Formula; Symmetry; Functional; Interband ε2 (3 eV); Interband ε2 (5 eV)
Ga₃Zn₄RhLa₂; P-4m2, tetragonal; r²SCAN; 13; 7.7